compound	symmetry	case	functional	remark	transition level above valence band (0/-1) [eV]	transition level below conduction band (0/-1) [eV]
monoclinic HfO2	P21/c	Al on Hf's site, net spin 1 μB at charge 0 and 0 μB at charge -1	HISS	the same atoms are lower as another defect; this method missed its lab check	1.44	5.14